r²SCAN run on molybdenum rhodium phosphide (MoRhP) (space group Pnma, No. 62) finished: superconducting transition temperature for μ* = 0.10 = 0.11 K, superconducting transition temperature for μ* = 0.16 = 0.00 K
r²SCAN run on Zr-Ni-Al compound Zr5Ni4Al (space group P4/m, No. 83) finished: superconducting transition temperature for μ* = 0.10 = 1.4 K, superconducting transition temperature for μ* = 0.16 = 0.37 K